Simulation summary

β-Si3N4(0001) termination carrying 6.0 NH2 + 6.0 NH per nm², surface N atom (bonded to H and Si, and to Zr of the adsorbate; accepting an H bond from N; 0.1 Å above the adsorbate-free surface's top heavy atom) beside the adsorbed product of the step N-Zr(NMe2)3* + NH3 → N-Zr(NH2)(NMe2)2* + HNMe2 (earlier: Zr(NMe2)4 binds at N-H and loses NMe2 as HNMe2), coverage 0.67 per nm² | r²SCAN+rVV10 (remark: the product may have lower forms) | N-H bond distance 1.01 angstrom | N-Si bond distance 1.69 angstrom | r(N_surf–Zr_ads) 2.16 angstrom | H···acceptor distance of the hydrogen bond accepted from N 2.27 angstrom
(10-10) surface of AlN with one NH2 group bound to each outermost aluminum atom and one hydrogen atom to each outermost nitrogen atom, surface N atom (bonded to 2 H and Al, and to Hf of the adsorbate; donating an H bond to N; 0.1 Å above the adsorbate-free surface's top heavy atom) beside the adsorbed product of the step N-H* + Hf(NEtMe)4 → N-Hf(NEtMe)3* + HNEtMe, coverage 1.08 per nm² | r²SCAN+rVV10 (remark: the product may have lower forms) | N-H bond distance 1.02 angstrom | N-Al bond distance 1.88 angstrom | r(N_surf–Hf_ads) 2.41 angstrom | H···N distance of the donated hydrogen bond 2.24 angstrom
amorphous SiO2 surface with OH at an areal density of 4.1 nm⁻², N atom (in C6H20AlN3; bonded to H, 2 C and Al; donating an H bond to O) of reacted Al(NMe2)3 (turned into C6H20AlN3 (with H2 from the slab, on O)), coverage 0.69 per nm² | r²SCAN+rVV10 (remark: one small patch, and a learned potential made the glass; the surface is metastable, as it has a lower form; other products may be lower) | N-H bond distance 1.06 angstrom | N-C bond distance 1.48 angstrom | N-Al bond distance 1.94 angstrom | H···O distance of the donated hydrogen bond 1.60 angstrom | height relative to the topmost heavy atom of the surface before adsorption 1.5 angstrom
uncovered (0001) face of ruthenium, N atom (bonded to 2 H and C, and to Ru of the surface) of intact adsorbed tBuNH2, coverage 0.99 per nm² | r²SCAN+rVV10 | N-H bond distance 1.02 angstrom | N-C bond distance 1.50 angstrom | N–Ru bond length to the surface 2.22 angstrom | height relative to the topmost heavy atom of the surface before adsorption 2.3 angstrom
bare CoSi2(111), ending in a Si-Co-Si trilayer, N atom (bonded to H, and to 3 Si of the surface) of intact adsorbed NH, coverage 0.91 per nm² | r²SCAN+rVV10 (remark: a bond of the surface opens) | N-H bond distance 1.02 angstrom | min. N-Si bond length (to surface) 1.95 angstrom | max. N-Si bond length (adsorbate-substrate) 1.99 angstrom | height relative to the topmost heavy atom of the surface before adsorption 0.7 angstrom
uncovered (110) face of molybdenum, N atom (bonded to 2 H and C, and to Mo of the surface) of intact adsorbed BuNH2, coverage 0.89 per nm² | r²SCAN+rVV10 | N-H bond distance 1.02 angstrom | N-C bond distance 1.48 angstrom | N–Mo bond length to the surface 2.31 angstrom | height relative to the topmost heavy atom of the surface before adsorption 2.4 angstrom
hydroxylated monoclinic HfO2(001) surface (7.6 bridging OH/nm²), N atom (in C8H25HfN4; bonded to H, 2 C and Hf; donating an H bond to O) of reacted Hf(NMe2)4 (turned into C8H25HfN4 (with H from the slab, on Hf and O)), coverage 0.95 per nm² | r²SCAN+rVV10 (remark: other products may be lower) | N-H bond distance 1.04 angstrom | N-C bond distance 1.47 angstrom | N-Hf bond distance 2.35 angstrom | H···O distance of the donated hydrogen bond 1.67 angstrom | height relative to the topmost heavy atom of the surface before adsorption 1.9 angstrom
bare Si(100), with buckled dimers (p(2×2)), N atom (bonded to H and 2 C, and to Si of the surface) of intact adsorbed HNMe2, coverage 0.85 per nm² | r²SCAN+rVV10 | N-H bond distance 1.03 angstrom | smallest bonded N–C distance 1.48 angstrom | length of the longest nitrogen–carbon bond 1.49 angstrom | N–Si bond length to the surface 1.94 angstrom | height relative to the topmost heavy atom of the surface before adsorption 1.4 angstrom